{"formula": "clean (110) surface of tungsten", "case": "Ru atom (bonded to 4 C, and to 4 W of the surface) of intact adsorbed (benzene)(1,3-cyclohexadiene)ruthenium, coverage 0.88 per nm²", "xc": "r2SCAN ΔSCF on r2SCAN+rVV10 geometries", "remark": "not checked against measurements; partly dissociated, with a bond stretched by over 18%; less sure for a transition metal in a compound", "core-level Ru 3d5/2 binding-energy shift (relative to Ru bonded to 10 C in gaseous Ru(C6H6)(chd), after adding the adsorbate-free surface's work function) [eV]": -0.89, "initial-state part of the Ru 3d5/2 shift (relative to Ru bonded to 10 C in gaseous Ru(C6H6)(chd), after adding the adsorbate-free surface's work function) [eV]": 1.62, "final-state (screening) part of the Ru 3d5/2 shift (relative to Ru bonded to 10 C in gaseous Ru(C6H6)(chd), after adding the adsorbate-free surface's work function) [eV]": -2.51}
{"formula": "buckled-dimer Si₀.₅Ge₀.₅(100)p(2×2) surface without adsorbates", "case": "Ru atom (bonded to 8 C, and to Si and Ge of the surface) of intact adsorbed RuCp2, coverage 0.82 per nm²", "xc": "PBEsol ΔSCF on r2SCAN+rVV10 geometries", "remark": "not checked against measurements; one random arrangement of the alloy; partly dissociated, with a bond stretched by over 18%; less sure for a transition metal in a compound", "core-level Ru 3d5/2 binding-energy shift (relative to Ru bonded to 10 C in gaseous RuCp2) [eV]": -0.41}